Simulation summary

| Crystal | Space group | Case | Theory | Remark | Substitution energy [eV] |
|---|---|---|---|---|---|
| CaPd4Ga6 | No. 187 | Pd-site Pt (9-fold site), 1 in 12 | MACE-MPA-0 (machine-learned potential) | - | -0.45 |
| HfFePd6 | No. 194 | Pd-site Co (site 2 of 2), 1 in 24 | r2SCAN+rVV10 | doubtful: it includes the strain energy of another functional's geometry | 0.98 |
| CaMgAg4 | No. 216 | Mg-site Au, 1 in 4 | SevenNet-0 (machine-learned potential) | - | -0.32 |
| KYRuH6 | F-43m | Rb substituting for K, 1 in 8 | MS-B86bl | doubtful: it includes the strain energy of another functional's geometry | 0.88 |
| Hf4ZrC4 | No. 87 | C-site Si, 1 in 16 | r²SCAN | - | 3.04 |
| GaAl2BAs4 | No. 160 | Ga-site Sn, 1 in 4 | PET-OMat-S (machine-learned potential) | - | 1.22 |
| TaMo3S7Se | No. 156 | S-site Br (site 3 of 7), 1 in 28 | r²SCAN | doubtful: it includes the strain energy of another functional's geometry | -0.16 |
| Hf3ZrS7Te | No. 156 | S-site Se (site 4 of 7), 1 in 28 | MS-B86bl | doubtful: it includes the strain energy of another functional's geometry | 0.33 |
| stannite-type Cu2HgGeS4 | - | S-site Se, 1 in 16 | SG4 | doubtful: it includes the strain energy of another functional's geometry | 0.19 |
| KSbP2O8 | No. 148 | O-site As (4-fold site), 1 in 32 | PBEsol | - | 5.88 |
| Hf3NbMo2N6 | No. 146 | Hf-site W (site 3 of 3), 1 in 12 | AM05 | doubtful: it includes the strain energy of another functional's geometry | 2.29 |
| Ca3Pt2Ga9 | C2/m | Ta substituting for Ca (16-fold site), 1 in 6 | r²SCAN | - | 3.41 |